Relaxed structures from a DFT study of Ta(NtBu)(NEt2)3 adsorbed on bare Al(111)

They can include metastable forms and reference structures, such as a clean host or a free molecule. Learned potentials proposed many of the starting structures, and made any amorphous part.

A slab (Al84C16H39N4Ta), relaxed in r2SCAN+rVV10 with the first 42 atoms held:
144
Lattice="12.924 0 0 -6.462 11.1925 0 0 0 31" pbc="T T F"
Al 8.616 0 5
Al 11.385 0.533 5
Al 1.231 1.066 5
Al 4 1.599 5
Al 6.77 2.132 5
Al 9.539 2.665 5
Al -0.615 3.198 5
Al 2.154 3.731 5
Al 4.923 4.264 5
Al 7.693 4.797 5
Al -2.462 5.33 5
Al 0.308 5.863 5
Al 3.077 6.396 5
Al 5.847 6.929 5
Al -4.308 7.462 5
Al -1.539 7.995 5
Al 1.231 8.528 5
Al 4 9.061 5
Al 6.77 9.594 5
Al -3.385 10.127 5
Al -0.615 10.66 5
Al 4.308 0 7.303
Al 7.077 0.533 7.303
Al 9.847 1.066 7.303
Al -0.308 1.599 7.303
Al 2.462 2.132 7.303
Al 5.231 2.665 7.303
Al 8.001 3.198 7.303
Al -2.154 3.731 7.303
Al 0.615 4.264 7.303
Al 3.385 4.797 7.303
Al 6.154 5.33 7.303
Al 8.924 5.863 7.303
Al -1.231 6.396 7.303
Al 1.539 6.929 7.303
Al 4.308 7.462 7.303
Al 7.077 7.995 7.303
Al -3.077 8.528 7.303
Al -0.308 9.061 7.303
Al 2.462 9.594 7.303
Al 5.231 10.127 7.303
Al -4.923 10.66 7.303
Al -0.004 0.016 9.595
Al 2.767 0.547 9.607
Al 5.529 1.079 9.601
Al 8.302 1.613 9.593
Al 11.074 2.147 9.598
Al 0.921 2.682 9.597
Al 3.688 3.214 9.609
Al 6.453 3.749 9.597
Al 9.227 4.281 9.598
Al -0.927 4.814 9.597
Al 1.843 5.346 9.607
Al 4.609 5.877 9.61
Al 7.381 6.412 9.603
Al -2.774 6.946 9.609
Al -0.006 7.477 9.607
Al 2.762 8.006 9.603
Al 5.533 8.538 9.592
Al -4.615 9.074 9.6
Al -1.851 9.607 9.611
Al 0.915 10.139 9.602
Al 3.688 10.674 9.597
Al 8.601 0.015 11.918
Al 11.374 0.548 11.933
Al 1.218 1.081 11.922
Al 3.987 1.614 11.943
Al 6.754 2.15 11.906
Al 9.526 2.677 11.92
Al -0.626 3.213 11.915
Al 2.142 3.748 11.935
Al 4.91 4.279 11.944
Al 7.678 4.813 11.921
Al -2.476 5.344 11.931
Al 0.296 5.879 11.933
Al 3.064 6.412 11.947
Al 5.834 6.942 11.932
Al 8.602 7.476 11.941
Al -1.552 8.01 11.945
Al 1.217 8.544 11.939
Al 3.988 9.075 11.915
Al 6.759 9.607 11.899
Al -3.399 10.142 11.944
Al -0.629 10.675 11.939
H -0.341 3.13 14.538
H 7.409 1.387 14.73
H 3.791 9.615 14.654
H 8.494 3.698 14.813
H 6.477 10.257 14.861
H 5.832 8.615 14.957
H 1.772 2.624 15.161
H -1.951 3.415 15.179
H -0.691 5.503 15.171
H 1.346 0.917 15.301
C -0.898 3.38 15.464
C 6.351 9.395 15.521
H 2.489 10.384 15.543
H 5.994 2.073 15.553
H 2.2 7.945 15.564
C 6.967 1.597 15.708
H 7.105 4.353 15.699
C 3.369 9.75 15.667
C 8.068 3.847 15.81
H 7.339 9.011 15.784
C 1.646 1.802 15.869
C -0.447 4.758 15.933
H 0.631 4.808 16.102
H 6.813 0.645 16.221
H 3.802 7.691 16.248
C 2.961 8.388 16.212
H 2.621 1.606 16.322
N -0.745 2.315 16.44
H 8.743 4.497 16.374
C 7.905 2.498 16.519
N 4.309 10.476 16.506
N 9.187 1.861 16.624
C 5.574 9.793 16.768
C 0.615 2.136 16.942
H -0.954 5.038 16.86
Ta 10.724 1.148 17.178
H 2.548 8.479 17.219
H 5.406 8.907 17.396
H 6.202 10.461 17.378
H 0.94 3.035 17.488
H 0.601 1.337 17.693
C 7.315 2.719 17.918
H 6.317 3.163 17.856
H 7.242 1.766 18.447
H 7.955 3.385 18.499
H 10.35 3.712 18.5
N 10.826 1.086 19.19
H -0.96 3.591 19.208
H 4.771 10.229 19.279
H 2.29 10.452 19.346
C -2.027 3.55 19.433
C 4.305 11.001 19.897
C 10.527 2.217 20.061
H -2.273 4.37 20.11
H 9.462 2.234 20.338
C 2.891 10.55 20.254
H 2.911 9.582 20.761
H 4.91 11.073 20.813
H 8.856 0.07 20.914
H 11.088 2.094 21

A slab (Al84C16H39N4Ta), relaxed in r2SCAN+rVV10 with the first 42 atoms held:
144
Lattice="12.924 0 0 -6.462 11.1925 0 0 0 31" pbc="T T F"
Al 8.616 0 5
Al 11.385 0.533 5
Al 1.231 1.066 5
Al 4 1.599 5
Al 6.77 2.132 5
Al 9.539 2.665 5
Al -0.615 3.198 5
Al 2.154 3.731 5
Al 4.923 4.264 5
Al 7.693 4.797 5
Al -2.462 5.33 5
Al 0.308 5.863 5
Al 3.077 6.396 5
Al 5.847 6.929 5
Al -4.308 7.462 5
Al -1.539 7.995 5
Al 1.231 8.528 5
Al 4 9.061 5
Al 6.77 9.594 5
Al -3.385 10.127 5
Al -0.615 10.66 5
Al 4.308 0 7.303
Al 7.077 0.533 7.303
Al 9.847 1.066 7.303
Al -0.308 1.599 7.303
Al 2.462 2.132 7.303
Al 5.231 2.665 7.303
Al 8.001 3.198 7.303
Al -2.154 3.731 7.303
Al 0.615 4.264 7.303
Al 3.385 4.797 7.303
Al 6.154 5.33 7.303
Al 8.924 5.863 7.303
Al -1.231 6.396 7.303
Al 1.539 6.929 7.303
Al 4.308 7.462 7.303
Al 7.077 7.995 7.303
Al -3.077 8.528 7.303
Al -0.308 9.061 7.303
Al 2.462 9.594 7.303
Al 5.231 10.127 7.303
Al -4.923 10.66 7.303
Al -0.004 0.014 9.596
Al 2.764 0.533 9.575
Al 5.539 1.044 9.585
Al 8.297 1.607 9.59
Al 11.066 2.15 9.573
Al 0.923 2.679 9.575
Al 3.694 3.22 9.578
Al 6.457 3.747 9.592
Al 9.22 4.279 9.593
Al -0.914 4.849 9.579
Al 1.812 5.365 9.594
Al 4.617 5.88 9.592
Al 7.385 6.406 9.61
Al -2.764 6.964 9.614
Al 2.742 8.014 9.602
Al 5.536 8.536 9.594
Al -4.616 9.065 9.6
Al -1.815 9.604 9.644
Al 0.885 10.125 9.64
Al 3.685 10.672 9.581
Al 0 7.457 9.732
Al 3.989 1.596 11.828
Al -0.621 3.256 11.813
Al 8.583 0.02 11.886
Al 11.373 0.572 11.902
Al 1.212 1.088 11.897
Al 6.744 2.115 11.86
Al 9.52 2.681 11.896
Al 2.132 3.755 11.875
Al 4.912 4.275 11.913
Al 7.679 4.796 11.938
Al -2.469 5.355 11.875
Al 3.056 6.411 11.871
Al 5.829 6.937 11.924
Al 8.586 7.472 11.929
Al 4.004 9.088 11.868
Al 6.763 9.618 11.933
Al -3.39 10.143 11.893
Al -1.557 8.012 12.021
Al 1.237 8.565 12.027
Al 0.296 5.926 12.543
Al -0.648 10.662 12.607
H -0.345 3.261 14.258
H 3.982 1.468 14.368
H 6.233 2.144 14.514
N 0.288 5.975 14.541
H -1.744 5.463 14.568
H 3.393 10.378 14.603
N -0.674 10.552 14.573
H 1.724 4.429 14.745
H 2.374 6.053 14.677
H 3.993 7.823 14.694
H -2.656 9.968 14.714
H 1.282 11.19 14.704
Ta 0.029 8.274 14.779
H -2.838 7.688 14.906
C -0.844 5.209 15.138
C 1.565 5.457 15.101
H 2.666 0.688 15.224
C 3.747 0.851 15.238
C -0.707 3.692 15.196
C -2.003 10.686 15.219
C 6.826 0.167 15.265
C 6.631 1.674 15.416
H -1.689 3.256 15.391
H 7.609 2.126 15.608
N 1.575 8.634 15.579
C 3.402 10.315 15.693
C 3.912 7.899 15.781
H -0.027 3.358 15.981
C -2.675 7.616 15.99
H 4.436 10.427 16.026
H 3.986 1.435 16.125
H 2.827 11.145 16.101
H 5.978 1.936 16.247
H -1.009 5.573 16.153
H -2.798 6.552 16.228
H 3.668 6.92 16.185
H 4.89 8.193 16.171
C 2.867 8.954 16.167
N -1.285 8.022 16.269
H -1.902 10.343 16.251
H 0.526 10.93 16.261
H 8.178 7.953 16.363
H -3.804 9.432 16.517
C 1.655 5.471 16.619
C -3.796 8.362 16.713
H 2.649 5.141 16.928
H 1.486 6.475 17.006
H 0.934 4.797 17.083
C -1.005 8.213 17.691
C 2.728 9.003 17.696
H -3.753 8.214 17.793
H 0.03 8.54 17.78
H 2.006 9.768 17.989
H 2.403 8.043 18.098
H -1.629 9.032 18.078
H 3.691 9.253 18.147
H -0.561 6.167 18.269
H -2.253 6.615 18.508
C -1.226 6.979 18.562
H -1.018 7.226 19.605

A slab (Al84C16H39N4Ta), relaxed in r2SCAN+rVV10 with the first 42 atoms held:
144
Lattice="12.924 0 0 -6.462 11.1925 0 0 0 31" pbc="T T F"
Al 8.616 0 5
Al 11.385 0.533 5
Al 1.231 1.066 5
Al 4 1.599 5
Al 6.77 2.132 5
Al 9.539 2.665 5
Al -0.615 3.198 5
Al 2.154 3.731 5
Al 4.923 4.264 5
Al 7.693 4.797 5
Al -2.462 5.33 5
Al 0.308 5.863 5
Al 3.077 6.396 5
Al 5.847 6.929 5
Al -4.308 7.462 5
Al -1.539 7.995 5
Al 1.231 8.528 5
Al 4 9.061 5
Al 6.77 9.594 5
Al -3.385 10.127 5
Al -0.615 10.66 5
Al 4.308 0 7.303
Al 7.077 0.533 7.303
Al 9.847 1.066 7.303
Al -0.308 1.599 7.303
Al 2.462 2.132 7.303
Al 5.231 2.665 7.303
Al 8.001 3.198 7.303
Al -2.154 3.731 7.303
Al 0.615 4.264 7.303
Al 3.385 4.797 7.303
Al 6.154 5.33 7.303
Al 8.924 5.863 7.303
Al -1.231 6.396 7.303
Al 1.539 6.929 7.303
Al 4.308 7.462 7.303
Al 7.077 7.995 7.303
Al -3.077 8.528 7.303
Al -0.308 9.061 7.303
Al 2.462 9.594 7.303
Al 5.231 10.127 7.303
Al -4.923 10.66 7.303
Al -0.003 0.011 9.601
Al 2.766 0.546 9.608
Al 5.53 1.079 9.599
Al 8.305 1.613 9.595
Al 11.073 2.145 9.596
Al 0.922 2.679 9.598
Al 3.688 3.213 9.606
Al 6.454 3.749 9.592
Al 9.226 4.279 9.599
Al -0.928 4.813 9.59
Al 1.847 5.346 9.599
Al 4.611 5.881 9.609
Al 7.379 6.415 9.603
Al -2.777 6.946 9.599
Al -0.003 7.482 9.595
Al 2.766 8.01 9.608
Al 5.535 8.542 9.61
Al -4.621 9.077 9.611
Al -1.853 9.611 9.606
Al 0.917 10.141 9.605
Al 3.688 10.671 9.599
Al 8.604 0.017 11.925
Al 11.374 0.547 11.919
Al 1.219 1.085 11.928
Al 3.988 1.616 11.94
Al 6.755 2.148 11.899
Al 9.525 2.681 11.933
Al -0.627 3.216 11.911
Al 2.142 3.748 11.932
Al 4.91 4.282 11.932
Al 7.678 4.812 11.918
Al -2.475 5.344 11.92
Al 0.296 5.882 11.903
Al 3.064 6.413 11.944
Al 5.834 6.944 11.941
Al 8.604 7.477 11.942
Al -1.551 8.014 11.92
Al 1.218 8.545 11.941
Al 3.988 9.076 11.94
Al 6.757 9.61 11.944
Al -3.398 10.144 11.945
Al -0.628 10.678 11.941
H 11.32 0.917 14.571
H 7.674 4.707 14.645
H 0.246 4.663 14.768
H -1.572 6.463 14.753
H 7.364 1.975 14.878
H 6.035 3.139 14.967
H 0.751 0.478 15.202
H -0.81 2.362 15.171
H 3.66 10.316 15.208
H 8.663 0.107 15.342
C 11.741 1.385 15.484
C 6.595 2.392 15.535
H 8.844 5.68 15.52
H 6.65 6.785 15.522
H 1.343 5.759 15.63
H -0.448 7.559 15.579
C 7.948 5.073 15.653
C -1.212 6.791 15.732
H 5.9 1.595 15.805
C 0.556 5.011 15.758
C 2.932 10.722 15.914
C -0.023 0.525 15.972
H 5.865 5.379 16.233
C 6.807 5.93 16.185
H 6.132 10.691 16.186
H 0.968 4.157 16.301
H -2.051 7.233 16.273
H 2.417 9.877 16.378
N 10.688 1.612 16.46
N 8.307 3.953 16.507
C -0.647 5.595 16.508
N -1.665 4.59 16.621
C 7.234 2.998 16.777
H 0.418 0.947 16.878
C 10.061 0.397 16.976
Ta 10.08 3.378 17.186
H 7.038 6.305 17.185
H 7.649 2.186 17.394
H 6.458 3.464 17.401
H 4.336 10.985 17.526
H 9.316 0.69 17.726
H 0.537 6.853 17.836
C -0.21 6.058 17.904
H -0.299 2.89 18.504
H 0.221 5.225 18.462
H -1.072 6.433 18.459
H 11.98 1.418 19.239
N 9.992 3.322 19.198
H 7.925 3.626 19.287
H 8.967 5.89 19.339
C -0.63 2.443 19.447
C 8.809 3.811 19.903
H 0.228 2.415 20.12
C -1.763 3.243 20.066
H -1.393 4.245 20.326
C 8.858 5.297 20.25
H 8.675 3.222 20.823
H 7.939 5.605 20.756
H 9.695 5.529 20.91
H 10.862 2.769 21.013

A slab (Al84C16H39N4Ta), relaxed in r2SCAN+rVV10 with the first 42 atoms held:
144
Lattice="12.924 0 0 -6.462 11.1925 0 0 0 31" pbc="T T F"
Al 8.616 0 5
Al 11.385 0.533 5
Al 1.231 1.066 5
Al 4 1.599 5
Al 6.77 2.132 5
Al 9.539 2.665 5
Al -0.615 3.198 5
Al 2.154 3.731 5
Al 4.923 4.264 5
Al 7.693 4.797 5
Al -2.462 5.33 5
Al 0.308 5.863 5
Al 3.077 6.396 5
Al 5.847 6.929 5
Al -4.308 7.462 5
Al -1.539 7.995 5
Al 1.231 8.528 5
Al 4 9.061 5
Al 6.77 9.594 5
Al -3.385 10.127 5
Al -0.615 10.66 5
Al 4.308 0 7.303
Al 7.077 0.533 7.303
Al 9.847 1.066 7.303
Al -0.308 1.599 7.303
Al 2.462 2.132 7.303
Al 5.231 2.665 7.303
Al 8.001 3.198 7.303
Al -2.154 3.731 7.303
Al 0.615 4.264 7.303
Al 3.385 4.797 7.303
Al 6.154 5.33 7.303
Al 8.924 5.863 7.303
Al -1.231 6.396 7.303
Al 1.539 6.929 7.303
Al 4.308 7.462 7.303
Al 7.077 7.995 7.303
Al -3.077 8.528 7.303
Al -0.308 9.061 7.303
Al 2.462 9.594 7.303
Al 5.231 10.127 7.303
Al -4.923 10.66 7.303
Al -0.006 0.013 9.592
Al 2.772 0.542 9.6
Al 5.536 1.072 9.599
Al 8.323 1.628 9.591
Al 11.051 2.154 9.623
Al 0.918 2.679 9.587
Al 3.69 3.209 9.607
Al 6.454 3.742 9.59
Al 9.234 4.253 9.595
Al -0.939 4.802 9.607
Al 1.844 5.346 9.598
Al 4.61 5.875 9.61
Al 7.376 6.418 9.593
Al -2.776 6.941 9.604
Al -0.009 7.474 9.599
Al 2.763 8.008 9.607
Al 5.532 8.542 9.61
Al -4.622 9.081 9.613
Al -1.855 9.601 9.614
Al 0.911 10.135 9.593
Al 3.69 10.679 9.605
Al 8.609 0.05 11.873
Al 11.355 0.584 11.941
Al 1.224 1.073 11.874
Al 4.004 1.616 11.94
Al 6.799 2.152 11.889
Al -0.668 3.201 11.929
Al 2.129 3.744 11.924
Al 4.913 4.275 11.932
Al 7.7 4.782 11.855
Al -2.5 5.3 11.916
Al 0.291 5.875 11.883
Al 3.065 6.41 11.936
Al 5.841 6.929 11.947
Al 8.601 7.472 11.945
Al -1.554 7.989 11.94
Al 1.22 8.551 11.931
Al 3.989 9.077 11.934
Al 6.747 9.614 11.929
Al -3.397 10.136 11.946
Al -0.628 10.667 11.933
Al 9.556 2.662 12.832
H 7.549 3.956 14.415
H 9.669 0.065 14.505
H 0.844 1.302 14.491
H 7.527 1.498 14.571
H -0.782 4.597 14.637
H 9.035 4.837 14.734
H 0.476 2.96 14.849
N 9.204 2.747 14.935
H 1.131 6.097 14.852
C 8.41 4.014 15.097
H -1.358 6.167 15.086
H 5.58 10.244 15.092
C 8.336 1.586 15.31
C 0.678 1.996 15.33
H -5.601 10.419 15.303
C 9.093 0.277 15.409
H 2.74 2.561 15.535
C -0.78 5.317 15.474
H 1.928 10.645 15.553
C 0.65 5.745 15.767
C 6.375 10.326 15.838
N -0.504 1.587 16.082
C 1.958 2.106 16.148
H 1.235 4.912 16.163
H 9.779 0.276 16.26
H 7.87 1.795 16.277
Ta 10.902 2.843 16.328
H 7.366 5.327 16.398
H 6.409 9.394 16.407
H 2.321 1.128 16.469
C 7.876 4.364 16.48
H 0.68 6.561 16.49
N -1.476 4.707 16.608
C 12.584 0.307 16.775
H 7.143 3.641 16.84
H -1.705 7.535 16.841
H 1.804 2.725 17.035
H -3.265 6.729 17.023
H 8.663 4.455 17.228
H 11.677 0.124 17.351
H 0.478 0.382 17.504
C -2.295 6.893 17.497
C -1.597 5.567 17.783
N 10.218 2.375 17.887
H -0.604 5.763 18.207
H 8.314 0.544 18.413
H -2.456 7.434 18.43
H -2.155 5.006 18.532
H 3.435 11.002 18.712
C 9.172 0.533 19.088
H 7.871 2.934 19.125
C 9.796 1.93 19.188
H 11.771 1.202 19.705
C 8.758 2.904 19.759
H 9.169 3.913 19.823
H 8.833 0.198 20.071
C 11.023 1.886 20.108
H -1.452 2.878 20.184
H 8.456 2.592 20.762
H 10.743 1.55 21.109

A slab (Al84C16H39N4Ta), relaxed in rev-vdW-DF2 with the first 42 atoms held:
144
Lattice="13.0959 0 0 -6.548 11.3414 0 0 0 31.4123" pbc="T T F"
Al 8.731 0 5.066
Al 11.536 0.54 5.066
Al 1.247 1.08 5.066
Al 4.053 1.62 5.066
Al 6.86 2.16 5.066
Al 9.666 2.7 5.066
Al -0.623 3.24 5.066
Al 2.183 3.781 5.066
Al 4.989 4.321 5.066
Al 7.795 4.861 5.066
Al -2.495 5.401 5.066
Al 0.312 5.941 5.066
Al 3.118 6.481 5.066
Al 5.925 7.021 5.066
Al -4.365 7.561 5.066
Al -1.56 8.101 5.066
Al 1.247 8.641 5.066
Al 4.053 9.181 5.066
Al 6.86 9.722 5.066
Al -3.43 10.262 5.066
Al -0.623 10.802 5.066
Al 4.365 0 7.4
Al 7.171 0.54 7.4
Al 9.978 1.08 7.4
Al -0.312 1.62 7.4
Al 2.495 2.16 7.4
Al 5.301 2.7 7.4
Al 8.107 3.24 7.4
Al -2.183 3.781 7.4
Al 0.623 4.321 7.4
Al 3.43 4.861 7.4
Al 6.236 5.401 7.4
Al 9.043 5.941 7.4
Al -1.247 6.481 7.4
Al 1.56 7.021 7.4
Al 4.365 7.561 7.4
Al 7.171 8.101 7.4
Al -3.118 8.641 7.4
Al -0.312 9.181 7.4
Al 2.495 9.722 7.4
Al 5.301 10.262 7.4
Al -4.989 10.802 7.4
Al 0.008 0.012 9.718
Al 2.81 0.535 9.69
Al 5.625 1.05 9.69
Al 8.417 1.625 9.706
Al 11.221 2.173 9.685
Al 0.951 2.713 9.689
Al 3.755 3.266 9.693
Al 6.553 3.802 9.708
Al 9.349 4.331 9.708
Al -0.912 4.923 9.685
Al 1.842 5.44 9.709
Al 4.694 5.96 9.711
Al 7.496 6.49 9.734
Al -2.787 7.058 9.734
Al 2.782 8.116 9.725
Al 5.625 8.647 9.716
Al -4.667 9.183 9.721
Al 3.745 10.808 9.7
Al -1.821 9.727 9.761
Al 0.901 10.252 9.764
Al 0.012 7.556 9.88
Al -0.616 3.302 11.928
Al 8.707 0.01 12.025
Al 11.538 0.575 12.048
Al 1.245 1.095 12.048
Al 4.063 1.601 11.954
Al 6.843 2.128 11.986
Al 9.658 2.709 12.042
Al 2.168 3.797 12.017
Al -2.492 5.415 12.003
Al 3.102 6.477 12.014
Al 4.07 9.199 12.011
Al -3.409 10.27 12.035
Al 4.987 4.32 12.064
Al 7.791 4.85 12.093
Al 5.919 7.021 12.081
Al 8.714 7.565 12.081
Al 6.869 9.741 12.091
Al -1.565 8.109 12.181
Al 1.278 8.664 12.203
Al 0.294 6.001 12.686
Al -0.624 10.781 12.751
H -0.472 3.317 14.366
H 4.127 1.485 14.486
H 6.452 2.112 14.62
H -1.798 5.561 14.67
N 0.253 6.031 14.691
H 3.45 10.387 14.722
N -0.638 10.676 14.726
H 2.348 6.06 14.822
H 3.994 7.809 14.81
H -2.644 10.146 14.844
H 1.346 11.253 14.837
H 1.655 4.44 14.884
Ta 0.026 8.355 14.909
H -2.869 7.831 14.98
C -0.808 3.759 15.318
C -0.909 5.283 15.264
C 1.519 5.478 15.251
C 6.978 0.119 15.406
H 2.808 0.748 15.406
C 3.902 0.885 15.383
C -1.97 10.846 15.366
C 6.834 1.639 15.539
H -1.806 3.344 15.53
H 7.833 2.066 15.729
N 1.591 8.682 15.719
C 3.464 10.323 15.821
C 3.923 7.89 15.906
H -0.121 3.401 16.098
C -2.73 7.747 16.076
H 4.512 10.414 16.148
H 2.91 11.175 16.235
H 4.183 1.483 16.259
H -1.09 5.65 16.285
H -2.878 6.676 16.304
H 3.666 6.909 16.319
H 4.918 8.168 16.287
C 2.899 8.971 16.301
H 6.183 1.938 16.37
N -1.332 8.127 16.383
H 8.281 8.11 16.408
H -1.889 10.494 16.406
H 0.585 11.035 16.415
H -3.851 9.587 16.582
C 1.612 5.48 16.773
C -3.858 8.509 16.78
H 2.606 5.119 17.08
H 0.87 4.817 17.238
H 1.47 6.492 17.172
C -1.068 8.31 17.815
C 2.765 9.022 17.835
H -3.84 8.361 17.869
H -0.021 8.624 17.919
H 2.054 9.807 18.134
H 2.417 8.061 18.241
H -1.687 9.145 18.201
H 3.741 9.252 18.29
H -0.662 6.243 18.396
H -2.36 6.726 18.621
C -1.319 7.075 18.684
H -1.114 7.319 19.738

A slab (Al84C16H39N4Ta), relaxed in vdW-DF2 with the first 42 atoms held:
144
Lattice="13.2549 0 0 -6.6274 11.4791 0 0 0 31.7936" pbc="T T F"
Al 8.837 0 5.128
Al 11.677 0.547 5.128
Al 1.263 1.093 5.128
Al 4.102 1.64 5.128
Al 6.943 2.187 5.128
Al 9.783 2.733 5.128
Al -0.631 3.28 5.128
Al 2.209 3.826 5.128
Al 5.049 4.373 5.128
Al 7.89 4.92 5.128
Al -2.525 5.466 5.128
Al 0.316 6.013 5.128
Al 3.156 6.56 5.128
Al 5.997 7.106 5.128
Al -4.418 7.653 5.128
Al -1.578 8.2 5.128
Al 1.263 8.746 5.128
Al 4.102 9.293 5.128
Al 6.943 9.84 5.128
Al -3.472 10.386 5.128
Al -0.631 10.933 5.128
Al 4.418 0 7.49
Al 7.258 0.547 7.49
Al 10.099 1.093 7.49
Al -0.316 1.64 7.49
Al 2.525 2.187 7.49
Al 5.365 2.733 7.49
Al 8.206 3.28 7.49
Al -2.209 3.826 7.49
Al 0.631 4.373 7.49
Al 3.472 4.92 7.49
Al 6.312 5.466 7.49
Al 9.153 6.013 7.49
Al -1.262 6.56 7.49
Al 1.578 7.106 7.49
Al 4.418 7.653 7.49
Al 7.258 8.2 7.49
Al -3.156 8.746 7.49
Al -0.316 9.293 7.49
Al 2.525 9.84 7.49
Al 5.365 10.386 7.49
Al -5.049 10.933 7.49
Al 0.023 0.01 9.828
Al 2.853 0.538 9.808
Al 5.698 1.075 9.78
Al 8.523 1.64 9.818
Al 11.367 2.196 9.792
Al 0.968 2.75 9.807
Al 3.802 3.316 9.795
Al 6.646 3.856 9.81
Al 9.479 4.38 9.816
Al -0.907 5.002 9.79
Al 1.865 5.524 9.8
Al 4.765 6.04 9.814
Al 7.614 6.565 9.846
Al 2.797 8.21 9.839
Al 5.704 8.748 9.826
Al -4.706 9.289 9.833
Al -1.833 9.832 9.836
Al 0.921 10.365 9.833
Al 3.797 10.931 9.812
Al -2.777 7.148 9.866
Al 0.021 7.684 10.15
Al 4.133 1.621 12.089
Al 6.92 2.144 12.11
Al -0.61 3.341 12.064
Al 3.123 6.543 12.147
Al 4.096 9.297 12.144
Al 2.141 11.448 12.147
Al 11.677 0.565 12.175
Al 1.28 1.091 12.193
Al 9.778 2.715 12.168
Al 2.195 3.849 12.157
Al 5.06 4.383 12.183
Al 7.906 4.903 12.219
Al -2.48 5.463 12.156
Al 6.001 7.112 12.21
Al -4.399 7.652 12.221
Al 6.974 9.853 12.224
Al -3.379 10.384 12.17
Al -1.544 8.184 12.495
Al 1.252 8.726 12.521
Al 0.31 6.064 13.093
Al -0.616 10.896 13.124
H -0.57 3.332 14.71
H 4.079 1.431 14.795
H 6.585 2.16 14.949
N 0.322 6.038 15.106
H 3.566 10.514 15.099
N -0.615 10.847 15.107
H -1.744 5.592 15.155
H 2.428 6.062 15.208
H 4.125 7.92 15.157
H 1.378 11.437 15.235
H 1.748 4.45 15.263
Ta 0.106 8.436 15.33
H -2.621 10.288 15.295
H -2.86 7.861 15.498
C 1.621 5.473 15.64
C 3.955 0.91 15.746
C -0.783 3.741 15.699
C -0.852 5.283 15.705
C 7.094 0.176 15.784
C -1.958 11.011 15.773
H 2.881 0.746 15.886
C 6.954 1.715 15.875
H -1.759 3.351 16.008
H 7.947 2.137 16.066
N 1.708 8.781 16.105
C 4.07 7.989 16.246
C 3.586 10.448 16.188
H -0.035 3.348 16.389
H 4.296 1.572 16.541
H 4.624 10.559 16.514
H 3.817 7.01 16.648
C -2.692 7.804 16.579
H 5.063 8.259 16.618
H 3.015 11.278 16.603
H 6.301 2.03 16.689
H -0.986 5.611 16.736
C 3.039 9.073 16.673
H -2.815 6.747 16.846
N -1.275 8.22 16.841
H -1.852 10.709 16.818
H 0.604 11.264 16.799
H 8.477 8.177 16.951
H -3.814 9.647 17.08
C 1.761 5.448 17.173
C -3.822 8.581 17.297
H 2.761 5.088 17.434
H 1.043 4.774 17.643
H 1.632 6.442 17.599
C 2.931 9.106 18.223
C -0.972 8.437 18.281
H 0.055 8.791 18.349
H -3.782 8.451 18.38
H 2.23 9.882 18.541
H 2.585 8.147 18.615
H -1.609 9.242 18.673
H 3.907 9.324 18.665
H -0.469 6.39 18.873
H -2.161 6.81 19.171
C -1.139 7.194 19.183
H -0.896 7.459 20.215

The free adsorbate (C16H39N4Ta), relaxed in rev-vdW-DF2:
60
C16H39N4Ta
Ta -0.195 0.04 0.052
C 2.821 2.33 1.335
C 2.806 0.847 0.923
C 3.775 0.623 -0.252
C 3.244 -0.022 2.116
N 1.473 0.479 0.523
H 2.521 2.966 0.49
H 3.827 2.637 1.663
H 2.116 2.499 2.162
H 4.8 0.912 0.025
H 3.467 1.221 -1.122
H 3.78 -0.437 -0.545
H 3.207 -1.087 1.846
H 2.576 0.14 2.974
H 4.271 0.226 2.425
C 0.635 3.148 -2.033
C -0.526 2.937 -1.059
N -1.008 1.557 -0.983
C -2.205 1.27 -1.769
C -2.033 1.366 -3.287
H 0.35 2.911 -3.067
H 1.474 2.494 -1.755
H 0.983 4.192 -2.001
H -1.372 3.598 -1.333
H -0.2 3.255 -0.054
H -3.031 1.941 -1.451
H -2.547 0.245 -1.526
H -1.21 0.717 -3.622
H -1.81 2.396 -3.599
H -2.957 1.055 -3.798
C -1.832 -2.633 -2.57
C -1.294 -2.486 -1.144
N -0.097 -1.648 -1.036
C 1.127 -2.277 -1.538
C 1.752 -3.262 -0.547
H -2.741 -3.253 -2.576
H -1.098 -3.115 -3.232
H -2.077 -1.651 -3
H -1.103 -3.49 -0.716
H -2.087 -2.052 -0.508
H 0.922 -2.795 -2.494
H 1.853 -1.483 -1.768
H 1.058 -4.075 -0.289
H 2.66 -3.718 -0.969
H 2.023 -2.737 0.381
C -0.691 -2.052 3.352
C -0.742 -0.549 3.069
N -1.252 -0.245 1.732
C -2.711 -0.139 1.665
C -3.239 1.228 2.105
H -0.332 -2.249 4.374
H -0.011 -2.548 2.642
H -1.684 -2.514 3.247
H 0.269 -0.126 3.162
H -1.365 -0.048 3.834
H -3.051 -0.328 0.629
H -3.175 -0.941 2.271
H -4.338 1.26 2.054
H -2.941 1.456 3.138
H -2.832 2.013 1.451
